Calculated properties

With hybrid DFT (HSE06), we obtain for the Oᵢ–Nb_Hf center in baddeleyite-type HfO₂ (charge -2, spin 1/2, about C1 symmetry, nucleus: Nb with 8 O at 2.03 to 2.37 Å, part of the defect and with the most spin) (remark: transition-metal guests' couplings missed their lab check; much of the isotropic part may be the PAW potential's error; the PAW potential put a test molecule's isotropic part far off; the orbital term is left out, and may be large) a principal ⁹³Nb hyperfine value (smallest in size) of -52.1 MHz, a principal ⁹³Nb hyperfine value (middle in size) of -318 MHz, a principal ⁹³Nb hyperfine value (largest in size) of -382 MHz and a core-polarization part of the isotropic ⁹³Nb hyperfine coupling of -49.4 MHz.